DFT results

With r²SCAN, we obtain for titanium carbosilicide (space group P63/mmc) a share of the equilibrium shape on {0001} of 10.1 %.
Calculations on Mg15Zn (space group P-6m2) with r²SCAN yield a share of the equilibrium shape on {0001} of 22.1 %.
Calculations on CaMg5 (space group P-62m) with r²SCAN yield a share of the equilibrium shape on {0001} of 13.4 %.
Calculations on Ti10Ga3Sb3 (space group P-62m) with r²SCAN+rVV10 yield a share of the equilibrium shape on {0001} of 4 %.
With r²SCAN+rVV10, we obtain for PbSn2Te3 (space group P-3m1) a share of the equilibrium shape on {0001} of 0.9 %.
With r²SCAN+rVV10, we obtain for Cs2RbAs2Cl9 (space group P-3m1) a share of the equilibrium shape on {0001} of 32.8 %.
With r²SCAN, we obtain for Zr3AlC2 MAX phase a share of the equilibrium shape on {0001} of 19.2 %.
With r²SCAN, we obtain for BaPt3Ag2 (space group P6/mmm) (face: (0 0 1)) a share of the equilibrium shape on {0001} of 7.3 %.
With r²SCAN, we obtain for Ta3Te4 (space group P63/m) a share of the equilibrium shape on {0001} of 0.0 %.
With r²SCAN+rVV10, we obtain for YRu3B2 (space group P6/mmm) a share of the equilibrium shape on {0001} of 0.5 %.
Calculations on HfTaGaC (space group P-3m1) with r²SCAN yield a share of the equilibrium shape on {0001} of 11.3 %.
With r²SCAN, we obtain for 1:2 ordered perovskite barium zinc tantalum oxide a share of the equilibrium shape on {0001} of 5 %.